First-principles data

H<sub>4</sub>Si<sub>3</sub>O<sub>4</sub> (I-42d) by HSE -> calculated E<sub>g</sub>^dir 7.05 eV
GeSiO<sub>4</sub> (P3<sub>1</sub>21) by r²SCAN -> density ρ 3.50 g/cm³, energy relative to competing phases 41 meV/atom, atomization energy per atom 5.70 eV atom⁻¹
Hf<sub>2</sub>Ta<sub>2</sub>Cu<sub>2</sub>Ge<sub>2</sub>Si<sub>4</sub>SeS (P4mm) by r²SCAN -> average volume per atom 16 Å3/atom
Hf<sub>2</sub>ZrIn<sub>2</sub>N<sub>2</sub> (P6<sub>3</sub>/mmc), no spin by r²SCAN -> calculated band-gap energy 0.0 eV
LiGaO2 (Fd-3m) by r²SCAN -> shear modulus G 96 GPa, Young modulus 238 GPa
Ba3Ir2O9 (P-3m1) by r²SCAN -> density ρ 7.62 g/cm³, energy relative to competing phases 23 meV/atom, atomization energy per atom 5.17 eV atom⁻¹
Bi<sub>2</sub>SbSe<sub>4</sub> (C2/m) by r2SCAN+rVV10 -> B<sub>0</sub> 41 GPa
Tl7HgRu8O28 (R-3m) by HSE -> calculated band-gap energy 0.4 eV
Cd<sub>2</sub>SnSiAs<sub>4</sub> (I-4) by the study of doping limits (r2SCAN, against HSE06's band edges) -> p-type Fermi level limit above E<sub>v</sub> 0.01 eV, n-type doping limit below the CBM -0.36 eV
Cu<sub>3</sub>ScTe<sub>3</sub> (Imm2) by r2SCAN+rVV10 -> average volume per atom 24 Å3/atom
double perovskite Sr<sub>2</sub>AlTaO<sub>6</sub>, substitutional nitrogen impurity at the oxygen site by r2SCAN, against HSE06's band edges -> donor level below the CBM 3.84 eV, energy of the defect's acceptor level (E<sub>VBM</sub> = 0) 1.74 eV, energy depth of the deepest N-related level 1.74 eV
Ba<sub>8</sub>Ni<sub>3</sub>Ta<sub>4</sub>O<sub>24</sub> (R-3m) by r2SCAN+U -> magnetic moment 0.0 μB per atom
InPaO<sub>4</sub> (C2/c) by r²SCAN -> density ρ 8.81 g/cm³, energy relative to competing phases 3 meV/atom, atomization energy per atom 6.37 eV atom⁻¹
Zr<sub>15</sub>Ag<sub>2</sub>Hg<sub>2</sub>Sn (P4<sub>2</sub>/m), (211) slab by r2SCAN+rVV10 -> workfunction 3.6 eV
RbTi<sub>4</sub>GeO<sub>2</sub>Te<sub>2</sub> (P4/mmm) by r²SCAN -> B<sub>0</sub> 69 GPa
Tl<sub>2</sub>PuO<sub>4</sub> (Pbam) by r²SCAN -> average volume per atom 18 Å3/atom
KSrRh<sub>3</sub>PtBi<sub>4</sub> (P-1), (100) slab by r2SCAN+rVV10 -> surface formation energy 0.8 J/m2
AcP (Fm-3m) by HSE -> calculated E<sub>g</sub>^dir 0.72 eV, calculated energy gap including spin-orbit interaction 0.45 eV, density ρ 6.88 g/cm³, energy relative to competing phases -234 meV/atom
Ti2W2AlC3 (P63/mmc) by GGA-PBEsol -> B<sub>0</sub> 254 GPa
ScIr<sub>7</sub> (Fm-3m) by r²SCAN -> magnetic moment 0.0 μB per atom
CoSn (P6/mmm) by r²SCAN -> shear modulus G 65 GPa, Young modulus 163 GPa
Na<sub>3</sub>SrBi<sub>4</sub>OSe<sub>7</sub> (P1), (010) slab by r²SCAN (remark: on the second side of (010), O next to Na, H to O) -> dissociation barrier of adsorbed H<sub>2</sub>O (r2SCAN) 0.12 eV, r²SCAN co-adsorption energy of adjacent H<sub>2</sub>O fragments -0.60 eV
TiPt<sub>12</sub>In<sub>3</sub> (P4/mmm) by r²SCAN -> B<sub>0</sub> 227 GPa
TmRu2Si2 (I4/mmm), (001) surface by r²SCAN -> workfunction 2.6 eV
Pd2Cu (P-3m1) by r²SCAN -> magnetic moment 0.0 μB per atom
NiBe16Si16As32 (P1), temperature: 1000, phases: crystal by r²SCAN -> AIMD crystal volume at 1000 K 19.21 Å3/atom
Hg<sub>2</sub>Mo<sub>3</sub>I<sub>8</sub> (P-1) by HSE -> calculated E<sub>g</sub>^dir 2.52 eV
Sc3AlN2 (P63/mmc) by r²SCAN -> ΔE<sub>f</sub> -1.6 eV atom⁻¹
Na<sub>2</sub>TaNbO<sub>4</sub> (Pmma) by r2SCAN+rVV10 -> average volume per atom 11 Å3/atom
Ca<sub>2</sub>Sc<sub>2</sub>O<sub>5</sub> (Pnma) by r2SCAN+rVV10 -> magnetic moment 0.0 μB per atom
TlPt<sub>2</sub>Se<sub>3</sub> (P-3m1) by r2SCAN+rVV10 -> magnetic moment 0.0 μB per atom
AgGePH<sub>3</sub>Br<sub>3</sub> (Cc) by HSE -> average volume per atom 26 Å3/atom